DFT results

We ran r2SCAN+rVV10 on Bi<sub>4</sub>Pt<sub>3</sub>Te<sub>2</sub> (P2<sub>1</sub>, No. 4) and found that its modulus of elasticity in shear is 39 GPa and its Young's modulus is 104 GPa. When Zn incorporated on the Mo sublattice in I-MoCu<sub>2</sub>S<sub>4</sub> (I-42m, No. 121) is calculated with the study of a defect in HSE06 (with r2SCAN+rVV10's lattice and size correction), the E<sub>C</sub> − E<sub>D</sub> (HSE06) is 1.72 eV, the HSE06 acceptor ionisation energy of the defect, measured from the top of the valence band is 0.92 eV and the HSE06 depth of the defect's deepest level from the nearer band edge is 0.92 eV. We ran HSEsol on Be<sub>8</sub>Ag<sub>16</sub>Si<sub>8</sub>Te<sub>31</sub>S (P1, No. 1) and found that its average volume per atom is 27 A^3/atom. When UNa<sub>2</sub>GeO<sub>6</sub> (P4<sub>2</sub>/m, No. 84) is calculated with r2SCAN+rVV10, the net spin moment is 0.0 μ_B/atom. We ran r2SCAN meta-GGA on the (131) surface of NiMg<sub>5</sub>Nd (Cmcm, No. 63) (spin-unpolarized) and found that its surface energy γ is 0.9 J/m^2. When an isolated S solute atom in V<sub>6</sub>C<sub>5</sub> (P3<sub>1</sub>12, No. 151) is calculated with r2SCAN meta-GGA, the solution energy of S on the C site is 0.46 eV, the E<sub>sol</sub>(S_C) at the solubility limit is 2.81 eV and the change in supercell volume on replacing one carbon atom with sulfur is 9.4 Å3. We ran r2SCAN meta-GGA on USc<sub>3</sub>N<sub>4</sub> (Cmmm, No. 65) (remark: 100% if the elements aren't told apart) and found that its proportion of the equilibrium particle surface occupied by the dominant facet type is 68 %. We ran r2SCAN+rVV10 on Bi<sub>8</sub>Al<sub>15</sub>RuAs<sub>8</sub> (C2, No. 5) and found that its mass per unit volume is 5.40 g/cm^3, its decomposition energy ΔE<sub>d</sub> (compound minus competing phases) is 200 meV/atom and its energy of cohesion is 3.54 eV atom⁻¹. When interstitial Cl in Sc2O3 (R-3c) is calculated with the study of a defect (r2SCAN, against HSE06's band edges), the formation energy of the defect with the Fermi level at mid-gap, under growth conditions that favour it is 4.88 eV and the energy to form the interstitial from its elemental reservoir at a mid-gap Fermi level is 3.68 eV. When the (111) surface of cubic Ti<sub>2</sub>C is calculated with r2SCAN meta-GGA, the workfunction is 4.6 eV. We ran band alignment in G0W0 (on r2SCAN's bands) on the (0001) surface of AlGa<sub>3</sub>O<sub>6</sub> (R-3, No. 148) and found that its IP (G0W0) is 8.39 eV and its E<sub>vac</sub> − E<sub>CBM</sub> (G0W0, most stable face) is 2.22 eV. We ran r2SCAN+rVV10 on CdZn7Se8 (F-43m) and found that its modulus of elasticity in shear is 27 GPa and its Young's modulus is 70 GPa. We ran RPBE on the (20-1) surface of MoSb<sub>2</sub> (C2/m, No. 12) and found that its E<sub>ad</sub> of O using RPBE is 0.59 eV, its E<sub>ad</sub> of C using RPBE is 2.81 eV and its difference in energy of adsorption (C minus O) at the GGA-RPBE level is 2.22 eV. We ran r2SCAN meta-GGA on the (0001) surface of Sn<sub>6</sub>Mn<sub>6</sub>Mg (P6/mmm, No. 191) (remark: on (0001), O next to Mg, H to Mn) and found that its activation barrier E<sub>a</sub> for H<sub>2</sub>O(ads) dissociation calculated with the r2SCAN functional is 0.62 eV and its r2SCAN saddle-point energy for H<sub>2</sub>O dissociation is -0.494 eV. We ran r2SCAN+rVV10 on the (0001) surface of Mg<sub>17</sub>Ba<sub>2</sub> (R-3m, No. 166) and found that its surface energy γ is 0.8 J/m^2. We ran r2SCAN+rVV10 on Ba3Ho4O9 (R32) and found that its E<sub>form</sub> is -3.6 eV atom⁻¹.